Simulation summary

Within r2SCAN+rVV10, a t-HfO2 (101) slab in vacuum (P42/nmc, 5 cation layers) (indices referred to a 3.6 × 3.6 × 5.2 Å cell, 4 O adsorbed as peroxide per 45 Å² surface cell on each side) (remark: not checked against measurements; it may have no barrier to the lower form; only metastable) is found to have an avg. bond length (cation layer no. 1 from the surface, top/bottom avg.) of 2.141 Å, an avg. bond length (cation layer no. 2 from the surface, top/bottom avg.) of 2.142 Å and an avg. bond length (cation layer no. 3 from the surface, top/bottom avg.) of 2.145 Å.